compound, symmetry, case, theory, remark, surface formation energy [J m⁻²]
trigonal Cu2Ni3Ru(11-20) slab, P3m1, 5.1 Å film, HSE06 hybrid DFT, doubtful: it includes the strain energy of another functional's geometry, 1.77
hexagonal Al2GaC(10-10) slab, P6_3/mmc, 10.6 Å film, MACE-MPA-0 (machine-learned potential), -, 1.17
triclinic Sc5SeS5(010) slab, P-1, 10.9 Å film, HSE12s, doubtful: it includes the strain energy of another functional's geometry, 1.50
tetragonal PbClI(100) slab, P4/nmm, 14.2 Å film, r2SCAN+rVV10, -, 0.23